Calculated properties

DFT-HSE06 run on hexagonal ScCl3 (P6_3/mmc) finished: calculated E_gap = 4.15 eV
r²SCAN+rVV10 run on rhombohedral ordered Bi2Te0.5Se2S0.5 (R-3m), (01-12)-oriented surface (remark: perhaps lowered by a distortion) finished: surface energy γ = 0.46 J/m2
r²SCAN+rVV10 run on NaSH (P4/nmm) finished: calculated smallest direct bandgap minus fundamental bandgap of an isolated layer = 0.00 eV, ionisation energy of a free-standing layer = 5.51 eV, vacuum level offset ΔE_vac between the two sides of an isolated layer = 0.00 eV, calculated band gap shift of the free-standing single layer relative to the bulk = 0.62 eV, areal magnetization of an isolated monolayer = 0 μB per nm²
a search for hops corrected in HSE06 (with a learned potential, which alone relaxed some or all structures) run on monoclinic MgSiO3 (C2/m), ion: H, by: interstitial, directions: 1 finished: HSE06 diffusion barrier for interstitial hydrogen along the most favourable path = 0.14 eV
DFT-r2SCAN run on ternary skutterudite Ge3Ir2S3 finished: volume = 18.1 Å3/atom
DFT-r2SCAN run on monoclinic Nb2YC3 (C2/m) finished: volume = 12.5 Å3/atom
DFT-r2SCAN run on cubic RhScSe (F-43m) finished: incompressibility = 125 GPa
DFT-PBEsol run on cubic AuNi3N (Pm-3m), (111)-oriented surface finished: surface energy γ = 1.90 J/m2
r²SCAN+rVV10 run on tetragonal ordered In0.5Al0.5Te (I4/mcm), (110)-oriented surface finished: IP = 4.53 eV
DFT-r2SCAN run on orthorhombic Y6Ge5Te (Cmcm) finished: mean specific surface energy of the Wulff polyhedron = 0.41 J/m2, fraction of the Wulff shape covered by the predominant {hkl} family = 69 %, ECS flatness = 4.38, crystal elongation from the Wulff construction = 1.12, sphericity of the Wulff shape = 0.63, nanoparticle formation energy (size 5 nm) = -0.956 eV atom⁻¹
the study of adsorption in HSE06+D4 (starting from r²SCAN's structures) run on orthorhombic Pt8La2As (Amm2), (010)-oriented surface finished: H adsorption energy (HSE06+D4) = -1.13 eV
DFT-HSE06 run on trigonal Ti4Sb2S11 (P3) finished: calculated E_gap = 0.21 eV